* H3PO4-induced splitting of SiF3-OSiH3 (SiO2 model cluster) at its Si–O bond under aqueous conditions, 6 extra explicit H2O, [etchant] = 1 M, associative pathway: LC-ωPBE-D3(BJ)/SMD//B3LYP-D4 (remark: this method missed its lab check) relative free energy ΔG of the adduct INT3 at 25 °C with the separated reactants as reference 16.6 kJ/mol, free energy of the Si–O bond-breaking transition state TS4 relative to the isolated reactants at 25 °C 42.9 kJ/mol, ΔG(separated reactants → product complex) at 25 °C 29.1 kJ/mol
* polar orthorhombic (Pca21) HfO2 with Sr on 3.12% of the cation sites, compensating vacancies on 1.56% of the O sites and uncompensated vacancies on 1.56% of the O sites, stress-free, one quasi-random Hf31SrO62 cell: r2SCAN+rVV10 effective number of nearest neighbors of Sr 6.2, mean interatomic distance from Sr to its bonded neighbors 2.433 Å, effective number of nearest neighbors of Hf 6.6, mean interatomic distance from Hf to its bonded neighbors 2.127 Å, effective number of nearest neighbors of O 3.4, mean interatomic distance from O to its bonded neighbors 2.128 Å
* antiparallel bilayer of CdI2-type ZnBr2 on GaSe midway between AbbA BaC and AbbA CbA stacking, stacking order: bottom → top, anions: uppercase, in-plane lattices: strained to match: optB86b-vdW (remark: not checked against measurements; sensitive to the choice of valence shells) ΔE vs. AbbA BaC stacking 11.96 meV per unit cell, interlayer distance between facing atomic planes 3.359 Å
* non-crystalline In-Zn oxide of metal composition In:Zn = 1:2, Zn atom (bonded to 5 O; to 4 O without the defect; 3.40 Å from the defect) at an O vacancy (charge +2; the missing O was bonded to 2 In and 2 Zn; nearest metals In at 2.2 Å, Zn at 2.2 Å, In at 2.3 Å, Zn at 2.8 Å and Zn at 3.4 Å): r2SCAN (remark: not checked against measurements; a learned potential made the glass; without the cell's charged background, about 0.2 eV higher per unit of positive charge; with the core hole its sign may differ) initial-state Zn 1s core-level shift (CLS) from the mean Zn binding energy in the defect-free film -0.18 eV, initial-state zinc 1s core-electron binding energy minus that of the same atom without the defect -0.09 eV
* bare monoclinic HfO2(001), Si atom (in H7NSi3; bonded to 3 H and N) of reacted trisilylamine (split into H8NSi3 (on Hf and O) and H (on Hf)), coverage 0.95 per nm²: HSE06 ΔSCF on r2SCAN+rVV10 geometries (remark: its lab check passed, but had no case like this; the surface is metastable, as it has a lower form; other products may be lower) binding energy Eb of the silicon 2p3/2 level with respect to the vacuum level of the surface without adsorbates (calibrated to one measured line) 106.42 eV
* InAl3P4 (P-43m), Cd_In, ordered alloy, chemical potentials referenced to the elemental phases: HSE06 (remark: not checked against measurements) midgap formation energy 0.79 eV, most stable charge state with the Fermi level at midgap -1 e, formation energy E_f of the defect with charge 0 for a Fermi level at the top of the valence band 1.62 eV, formation energy E_f of the defect with charge -1 for a Fermi level at the top of the valence band 1.99 eV
* 2H-MoTe2 (P63/mmc) with I on 1% of the Te sites (2.6×10²⁰ cm⁻³), bulk layered crystal, periodic array of neutral dopants, at the undoped r2SCAN+rVV10 lattice, no spin-orbit coupling: LAK on r2SCAN+rVV10 geometries (remark: not checked against measurements; the sampled k-points may miss some valleys) Fermi level relative to the conduction band minimum of the undoped host at the same electron concentration with a jellium background 0.078 eV
* Ta5N6 (P63/mcm), Rh_i: RPBE on r2SCAN geometries (remark: not checked against measurements) heat of solution of Rh from bulk rhodium 4.07 eV
* monoclinic ZrO2 (P21/c), Pt_Zr, net magnetization 1 μB (q = +1), 0 μB (q = 0): HSE06 (remark: the host also self-traps holes; such energies were too low in their lab check) vertical optical ionization energy, hole to the valence band, initial charge state +1 1.89 eV
* Si(111) with one F on each top Si atom, etch step (*Si)SiF3 + Br(g) → *Si• + SiBrF3(g) (Br• breaking the last Si-Si back bond; once the site has reacted with 2 F2), surface area of 1.15 nm² per cell: HSE06-D3(BJ)//r2SCAN+rVV10 (remark: not checked against measurements; an adsorbed atom starts beneath the surface; without the halogen atom's spin-orbit coupling) ΔE_ads before reaction (negative if bound) -0.13 eV, E_rxn, isolated reactants to isolated products -2.15 eV, E(adsorbed products) − E(separated reactants) -2.55 eV
* interstitial H in a heterostructure of amorphous Al2O3 between TiN(001) electrodes carrying 5.2 extra O per square nanometre, 4.4 Å from the electrode's outermost atomic layer at interface 1, in the amorphous Al2O3, 8.6×10¹³ cm⁻²: r2SCAN (remark: one site in one model; includes another atom's leaving its site; only one void was searched; not checked against measurements) E^f at EF of the metal electrode, vs. H2 molecules -0.82 eV
* Ga dangling bond (backed by three N) with added NH2 near the interface of Al2SiO5 on GaN(0001), d = 0.8 Å into GaN, interface 1: Ga-polar GaN(0001)/Al2SiO5: TASK (remark: one site in one model; shallow levels aren't counted; a lower structure may be missing; the passivant also bonds to other atoms; its depth differs with its charge) stable charge state for EF from EV to EC in GaN 0.00 e
* interstitial O in loosely packed, low-density amorphous InGaZnO4 (5.53 g/cm³), at a site where it rests at charge 0 as a peroxide ion, with O bonded to Zn at 1.98 Å, In at 2.17 Å, and O bonded to Ga at 1.99 Å, Zn at 2.05 Å, In at 2.57 Å, Fermi level at the conduction band minimum, against ½O2: r2SCAN (remark: a learned potential made the glass; not checked against measurements, and a related check on crystals missed; one site in one model) E_form, charge state -2 -0.73 eV
* MgO, N_O, net magnetization 1 μB (q = 0), 0 μB (q = -1): DD-r2SCAN + one-dimensional multiphonon theory with HSE06 coupling (remark: the carrier changes its orbital on the way; from an extrapolated curve; other routes probably dominate; such values missed their lab check badly, and real capture can be far faster) hole capture cross section by direct multiphonon emission at 300 K for the defect in charge state -1 4.1e-21 cm²
* amorphous In-Ga-Zn oxide (In:Ga:Zn = 2:1:1), O atom (bonded to 2 In, 1 Ga and 1 Zn; 3.00 Å from the defect) at an O vacancy holding two H (charge +2; as one H on metal and a hydroxyl; the missing O was bonded to 1 In, 2 Ga and 1 Zn; nearest metals Ga at 1.7 Å, Zn at 2.0 Å, In at 2.2 Å, Ga at 2.9 Å and In at 3.8 Å): HSE06 on r2SCAN geometries (remark: such values missed their lab check; a learned potential made the glass; the sign means little, as η is near 1) ¹⁷O quadrupolar coupling constant C_Q -2.65 MHz
* decomposition of surface-bound SiH3N(CH3)2 to surface-bound SiH2N(CH3)2 and H on Si-terminated PtSi(011) (b < a < c) bearing an Cl precoverage of 6.3 per nm², in-plane cell area 1.58 nm²: optB88-vdW//rev-vdW-DF2 (remark: the same calculation in rev-vdW-DF2 missed its lab check on clean surfaces' barriers) barrier height from the adsorbed reactant to the transition state 1.00 eV, energy of the activated complex relative to the reactant in the gas phase 0.50 eV
* GaAlAs2 (P-4m2) with Cd on 3.12% of the Ga sites (3.4×10²⁰ cm⁻³), ordered alloy, periodic array of neutral dopants, at the undoped r2SCAN lattice, no spin-orbit coupling: r2SCAN (remark: the same calculation in HSE06 missed its lab check) optical effective mass along c of the undoped host in the rigid-band approximation at the same hole concentration 0.465 m_0, rigid-band in-plane (⊥ c) optical effective mass of the undoped host at the same hole density 0.469 m_0
* interstitial-type O defect near the boundary of non-crystalline Al2O3 on non-crystalline InGa3Zn2O8, in amorphous Al2O3, 2.4 Å away from interface 1, relaxed coordination 3 × Al + 1 × O in charge state 0 and 4 × Al in charge state -2: HSE06 (remark: one site in one model) total spin magnetization in charge state -2 0.00 Bohr magnetons, distance from the O atom to its nearest bonded neighbor, Al, in the -2 charge state 1.773 Å, atomic charge of O in the intrinsic atomic orbital basis, charge state -2 -0.87 e
* Cu on Si's site near the interface of pseudomorphic Si0.75Ge0.25 on Si(001), 2.0 Å from the interface 1 plane, in Si0.75Ge0.25, coordinated to 4 Si: r2SCAN (remark: one site in one model) effective U for charge state -1 0.44 eV
* amorphous In-Ga-Zn oxide (In:Ga:Zn = 1:1:2), hydroxyl's O at interstitial H (charge -1; with two electrons trapped on metals): LAK ΔSCF on r2SCAN geometries (remark: a learned potential made the glass; without the cell's charged background, about 0.2 eV higher per unit of positive charge; most sites may ionize in a larger cell; some sites aren't minima in HSE06; most sites include a lasting rearrangement of the glass; most sites are probably less stable than at charge +1) average O 1s BE shift for the 12 sites with 1 In and 2 Zn nearest neighbors (vs. the O mean in the defect-free film) 1.03 eV, O 1s ⟨ΔEb⟩ over the 4 sites with bonds to 3 Zn (zero at the mean O binding energy of the film without defects) 0.93 eV
* indium-doped ZrO2 in the polar Pca2_1 phase, In on 6.25% of cation sites with compensating V_O on 1.56% of O sites, (111) film, εxx = εyy = 0%, single SQS cell (Zr30In2O63), lowest unconstrained switching pathway found, 32 f.u. switched: LDA (remark: not checked against measurements) energy barrier for polarization reversal 23.8 meV per formula unit
* CH2CHCH2* → CH2CHCH* + H* on the Ni-terminated δ-Ni2Si(100) surface (b < a < c setting) with 11.5 Si/nm² preadsorbed, in-plane cell area 1.05 nm²: RPBE//rev-vdW-DF2 (remark: not checked against measurements; the surface itself rearranges; the layer rearranges into a higher form than its reference, and a lower one may exist) surface reaction energy ΔE, each adsorbate in its own cell 0.29 eV
* SiH2Cl adsorbed on Si-terminated tetragonal MoSi2(112) precovered with 1.8 C6H6 per nm², 1.65 nm² cell: rev-vdW-DF2 (remark: this method missed its lab check on clean surfaces; an adsorbed state may be short-lived; the clean surface's cell may differ in width) shift in adsorption energy vs. the clean surface (positive if weaker) 0.12 eV
* bare α-Al2O3(1-102), C atom (in C2H5S; bonded to 3 H and C) of reacted EtSH (split into C2H5S (on Al) and H (on O)), coverage 0.82 per nm²: r2SCAN ΔSCF on r2SCAN+rVV10 geometries (remark: not checked against measurements; other products may be lower) C 1s XPS chemical shift from C bound to 3 H and one C in gas-phase CH3CH2SH -0.90 eV, initial-state part of the C 1s shift (relative to C bonded to 3 H and C in gaseous EtSH) 0.39 eV, final-state (screening) part of the C 1s shift (relative to C bonded to 3 H and C in gaseous EtSH) -1.29 eV